Computed values

Crystal & System & Functional & Remark & Result \\
\hline
OH-terminated α-quartz SiO$_2$(0001) (9.7 geminal silanols/nm²) & etch step (*O)2SiF(OH) + HF(g) + H2O(g) → (*O)SiF2(OH) + *OH + H2O(g) (HF breaking the Si-O back bond, with H2O as the proton's relay), surface unit cell of 1.44 nm² & ωB97M-V//r2SCAN+rVV10 & not checked against measurements & E$_{ads}$ of both molecules together before reaction (negative if bound) -0.94 eV; overall reaction energy, separated reactants to separated products 0.32 eV; most favorable ΔE$_r$ among the sites examined, with reactants and products both at infinite separation -0.33 eV; energy of the adsorbed products relative to the separated reactants, before desorption -0.23 eV \\
Si(111) terminated with one H per outermost Si atom & etch step (*Si)2SiF2 + HF(g) + H2O(g) → (*Si)SiF3 + *SiH + H2O(g) (HF breaking the Si-Si back bond, with H2O as the proton's relay; once the site has reacted with 1 HF), surface unit cell of 1.15 nm² & rev-vdW-DF2//r2SCAN+rVV10 & not checked against measurements & E$_{ads}$ of both molecules together before reaction (negative if bound) -0.71 eV; overall reaction energy, separated reactants to separated products -1.07 eV; energy of the adsorbed products relative to the separated reactants, before desorption -1.25 eV; E$_{des}$ of the gaseous product 0.18 eV \\
amorphous Si$_3$N$_4$ slab bearing 4.3 NH$_2$ and 4.3 NH per square nanometer of surface & etch step (*N)2SiF2 + HF(g) + NH3(g) → (*N)SiF3 + *NH + NH3(g) (HF breaking the Si-N back bond, with NH3 as the proton's relay; once the site has reacted with 1 HF), Si site, starting coordination 2 F (1.59, 1.61 Å) + 2 N (1.73, 1.75 Å), rupture of the 1.75 Å bond, lateral cell area 1.16 nm² & r2SCAN+rVV10 & not checked against measurements; one patch of a glass that a learned potential made; one site of one small amorphous model; the surface is metastable, as it has a lower form & energy of co-adsorption of both molecules prior to reaction (exothermic negative) -1.27 eV \\
Si$_{0.5}$Ge$_{0.5}$(100) fully covered by OH–Si–Ge–H dimers, with the adsorbates on alternating sides of the row & etch step (*Ge)2(*GeH)Si(OH) + HF(g) + HF(g) → (*Ge)2(*GeH)SiF + HF(g) + H2O(g) (HF replacing OH, with a second HF as the proton's relay), attack on the 1.66 Å bond of the Si with pre-reaction bonds to O (1.66 Å) and Ge (2.39, 2.39, 2.46 Å), in a cell of 1.22 nm² & HSE06-D3(BJ)//r2SCAN+rVV10 & not checked against measurements; one random arrangement of the alloy & energy of co-adsorption of both molecules prior to reaction (exothermic negative) -1.13 eV; overall reaction energy (isolated reactants to isolated products) -0.33 eV; reaction energy ΔE$_r$ (free reactants to adsorbed products, desorption excluded) -1.17 eV; total desorption energy of the two gaseous products 0.84 eV \\